First-principles data

According to PBEsol (partly with r²SCAN force constants) + T-matrix and Boltzmann transport, Au on C's site in 3C-SiC in F-43m (charge +3, no free-carrier scattering) (remark: the same calculation in r2SCAN missed its lab check on dopants that give free carriers; the defect's scattering is probably a little low; from a small supercell, whose images affect the defect strongly) has a defect concentration nd that lowers κL by 10% at room temperature of 2.9e+18 cm⁻³ and a defect concentration nd that lowers κL by 50% at room temperature of 3.9e+19 cm⁻³.